[LAK on r2SCAN geometries] InGaZnO4 with an amorphous structure, H atom (of a hydroxyl; nearest O at 1.002 and 1.62 Å; its O has Zn at 2.01 Å (which has 4 O), Zn at 2.02 Å (5 O), In at 2.17 Å (6 O)) at an O vacancy holding two H (charge +2; as one H on metal and a hydroxyl; the missing O was bonded to 1 In, 1 Ga and 1 Zn; nearest metals Ga at 1.8 Å, In at 2.4 Å, Zn at 2.5 Å, Zn at 3.0 Å and Ga at 3.6 Å) (remark: such values missed their lab check, which had only other elements; a learned potential made the glass): C_Q(²H) = 0.184 MHz, η (EFG) = 0.02
[DFT (r2SCAN)] amorphous In-Ga-Zn oxide (In:Ga:Zn = 1:3:2), H atom (neighbours In at 1.79 Å (which has 3 O), In at 1.79 Å (5 O); nearest O at 2.36 and 2.54 Å) at an O vacancy holding two H (charge 0; as two H on metals; the missing O was bonded to 2 In, 1 Ga and 1 Zn; nearest metals In at 1.6 Å, Ga at 1.8 Å, Zn at 2.7 Å, In at 3.3 Å and Ga at 3.8 Å) (remark: such values missed their lab check, which had only other elements; a learned potential made the glass; the structure isn't a minimum in HSE06; includes a lasting rearrangement of the glass): C_Q(²H) = 0.081 MHz, η (EFG) = 0.34
[LAK on r2SCAN geometries] amorphous phase of In-Ga-Zn-O with 1:1:2 cation stoichiometry, H atom (neighbours In at 1.71 Å (which has 4 O), Zn at 1.84 Å (3 O); nearest O at 2.58 and 2.58 Å; H at 2.23 Å) at an O vacancy holding two H (charge 0; as two H on metals; the missing O was bonded to 2 In and 2 Zn; nearest metals Zn at 2.1 Å, Zn at 2.2 Å, In at 2.2 Å, In at 2.5 Å and Zn at 3.5 Å) (remark: such values missed their lab check, which had only other elements; a learned potential made the glass): C_Q(²H) = 0.090 MHz, η (EFG) = 0.07